Within PET-OMat-S (machine-learned potential), Ti3Ta3Ge4 (Amm2, no. 38) is found to have a bulk modulus of 162 GPa.